Computed values

P3121 GeO2(10-10) on Im-3m W(110)
functional: r²SCAN+rVV10
remark: an idealized interface; this method failed its lab check
inverse interface capacitance with relaxed ions: -0.9 m²/F
added equivalent oxide thickness with relaxed ions: -0.3 Å

SiO₂(100) (P4₁2₁2)/cubic Fe(110)
functional: r²SCAN+rVV10
remark: an idealized interface; this method failed its lab check
inverse interface capacitance with relaxed ions: -2.1 m²/F
added equivalent oxide thickness with relaxed ions: -0.7 Å

Fm-3m MgO(100) on Im-3m Fe(100)
functional: r²SCAN+rVV10
remark: an idealized interface; this method failed its lab check
inverse interface capacitance with relaxed ions: -0.4 m²/F
added equivalent oxide thickness with relaxed ions: -0.1 Å

epitaxial BaTiO₃/Ge(100), with 6 added O atoms
functional: r²SCAN+rVV10
remark: it rests on a soft mode; an idealized interface; not checked against measurements
inverse interface capacitance with relaxed ions: 5.9 m²/F
added equivalent oxide thickness with relaxed ions: 2.0 Å

Pm-3m LaAlO3(110) on Im-3m Ta(110)
functional: r²SCAN+rVV10
remark: an idealized interface; this method failed its lab check
inverse interface capacitance with relaxed ions: 0.0 m²/F
added equivalent oxide thickness with relaxed ions: 0.0 Å

perovskite YScO₃(001)/cubic FeCo(110)
functional: r²SCAN+rVV10
remark: an idealized interface; this method failed its lab check
inverse interface capacitance with relaxed ions: -0.5 m²/F
added equivalent oxide thickness with relaxed ions: -0.2 Å

tetragonal LaOBr(001)/rutile IrO₂(110)
functional: r²SCAN+rVV10
remark: an idealized interface; this method failed its lab check
inverse interface capacitance with relaxed ions: 1.4 m²/F
added equivalent oxide thickness with relaxed ions: 0.5 Å

cubic SrF₂(110)/tetragonal TiAl(110)
functional: r²SCAN+rVV10
remark: an idealized interface; this method failed its lab check
inverse interface capacitance with relaxed ions: -2.9 m²/F
added equivalent oxide thickness with relaxed ions: -1.0 Å